Simulation summary

VBrCl₃ (space group P2₁/m) by r2SCAN+U+rVV10 -> mean Bader charge (V) 1.82 e, mean Bader charge (Br) -0.39 e, mean Bader charge (Cl) -0.48 e